First-principles data

Formula  Symmetry  System  Method  Remark  Result
Ti2ScN  R3m  -  DFT (PBEsol)  -  mean atomic volume 14.7 Å3/atom
AuCuZn2  Pmmn  -2.4% biaxial strain in the (001) plane, other dimensions held  DFT (LDA)  -  density of states N(E) averaged over approximately EF ± 0.2 eV 0.285 states/eV per atom
NaHf2N3  P-3m1  -  DFT (LDA)  -  CBM effective mass 0.59 m_0
Ta3Co3Al2  R32  -  MACE-MPA-0 (machine-learned potential)  -  isotropic shear modulus μ (Hill approximation) 42.60 GPa; polycrystalline Young's modulus (Hill) 119.5 GPa; elastic stiffness coefficient c11 270.8 GPa; elastic stiffness coefficient c12 205.1 GPa; elastic stiffness coefficient c13 145.4 GPa; elastic stiffness coefficient c33 312.2 GPa
SrCaMg4O6  C2/m  +1% biaxial strain in the (001) plane  WC  -  calculated bandgap 3.21 eV
YScCSe  P63mc  -  OFR2  -  mean atomic volume 18.0 Å3/atom
CoFe5  Amm2  -  DFT (r2SCAN)  -  density of states N(E) averaged over approximately EF ± 0.2 eV 0.994 states/eV per atom; near-EF spin polarization -75.22 %; highest spin magnetic moment among all atomic sites 2.602 Bohr magnetons
Nb11Mo  Cmmm  -  DFT (PBEsol)  -  mean atomic volume 17.3 Å3/atom
Mg2MoInO6  R3  -  DFT (PBEsol)  -  highest spin magnetic moment among all atomic sites 0.469 Bohr magnetons
In3S4  Fd-3m  +2% biaxial strain in the (001) plane, other dimensions held  DFT (r2SCAN)  doubtful  energy relative to the unstrained structure 7.277 meV atom⁻¹
titanium monosilicide  Cmmm  +1.5% uniaxial strain along [001], other dimensions held  DFT (r2SCAN)  -  frequency of the lowest Γ-point optical mode (negative values denote imaginary frequencies) 139.0 cm⁻¹
InAl4Sb2As3  I-4m2  -  DFT (LDA)  -  elastic stiffness coefficient c33 94.61 GPa; elastic stiffness coefficient c44 44.71 GPa; ν (Hill average) 0.266; Vickers hardness predicted by an empirical model 5.293 GPa; longitudinal wave velocity of the polycrystalline aggregate 4.961 km/s; transverse sound velocity vt of the polycrystalline aggregate 2.801 km/s
B2Al3As4Sb  Imm2  -  DFT (PBEsol)  -  K0 83 GPa
TiNbN  P4/nmm  -  vdW-DF-cx  -  mean atomic volume 12.6 Å3/atom
RuMoS4Cl  P4/nmm  -  vdW-DF2  -  density of states N(E) averaged over approximately EF ± 0.4 eV 0.787 states/eV per atom
Mo3GaC2  P63/mmc  on the lattice of Nb3GaC2  HSE03  -  calculated bandgap 0.00 eV